Calculated properties

With GFN1-xTB (tight binding), we obtain for ordered GaP0.75As0.25 in P-4m2 (-2.4% biaxial strain in the (001) plane) a cell volume per atom of 22.3 Å³ per atom.